DFT results

MgAu<sub>4</sub>In in Cmmm by r2SCAN => mean atoms-in-molecules (AIM) charge on Mg 1.65 e, mean atoms-in-molecules (AIM) charge on Au -0.64 e, mean atoms-in-molecules (AIM) charge on In 0.90 e
Nb<sub>2</sub>RuB<sub>2</sub> in P4/mbm by r2SCAN => density of states at the Fermi level 0.48 per eV per atom
Ca<sub>3</sub>AuIn<sub>3</sub>Sn<sub>2</sub> in P-62m by r2SCAN => CIE L* 83, a* -3, color parameter b* 7, chroma in the CIE L*a*b* colour space 7
Zr10VBi5 in I422 by r2SCAN => stiffness matrix element C<sub>11</sub> 194 GPa, stiffness matrix element C<sub>12</sub> 82.7 GPa, stiffness matrix element C<sub>13</sub> 57.1 GPa, stiffness matrix element C<sub>33</sub> 169 GPa, stiffness matrix element C<sub>44</sub> 36.3 GPa, stiffness matrix element C<sub>66</sub> 71.0 GPa
ZrTaVO<sub>6</sub> in P4<sub>2</sub>nm by HSE06 => calculated E<sub>gap</sub> 3.00 eV
monoclinic GeO<sub>2</sub> in P2<sub>1</sub>/c by r2SCAN => n-type DOS effective mass 0.26 m_0, N<sub>c</sub> at 300 K 3.2e+18 per cm³, E<sub>CB2</sub> − E<sub>CB1</sub> 3.51 eV, hole effective mass 3.0 m_0, DOS effective mass m*<sub>DOS</sub> (holes) 4.6 m_0, effective density of states in the valence band at 300 K 2.4e+20 per cm³
KNaPuSe3 in P21/m by HSE06 => calculated minimum vertical gap between the valence and conduction bands 1.23 eV
Fr<sub>2</sub>AgGa<sub>3</sub>F<sub>12</sub> in R-3m by r2SCAN => n(F 2p) per atom summed over filled states 5.6, occupied F 2p band center relative to the valence band maximum -4.13 eV
Cs<sub>3</sub>Sb<sub>2</sub>Br<sub>6</sub>Cl<sub>3</sub> in P-3m1 by r2SCAN+rVV10 shifted to the HSE06 gap => calculated absorption onset relative to the band gap 0.04 eV, energy at which direct absorption first reaches 10 per micrometre 2.98 eV, α at 589 nm (direct transitions only) 0.00 per μm, limiting efficiency of a 0.5-micrometre-thick solar cell based on the direct absorption spectrum 10.2 %
ZnCrP<sub>2</sub>O<sub>7</sub> in P-1 by r2SCAN+U => hole effective mass along a direction 5° from [01−1] 18 m_0, effective hole mass along a direction 11° from the a axis 38 m_0
Y<sub>2</sub>PtB<sub>10</sub> in Pbam by r2SCAN => shear modulus of elasticity 115 GPa, modulus of elasticity 289 GPa, Poisson coefficient 0.25, density ρ 5.95 g/cm³, bulk modulus (K) 197 GPa, universal elastic anisotropy index 1.3
Fe<sub>2</sub>Pd<sub>9</sub>Sn in P4/mmm by r2SCAN => plasma frequency ω<sub>p</sub> 3.83 eV, rms Fermi velocity ⟨v_F²⟩^(1/2) 4.35 ×10⁵ m/s, bulk resistivity × electron mean free path 18.1 ×10⁻¹⁶ Ω m², lowest Drude plasma frequency 3.73 eV, maximum Drude plasma frequency 3.87 eV, figure of merit ρλ along the optimal transport axis 17.9 ×10⁻¹⁶ Ω m²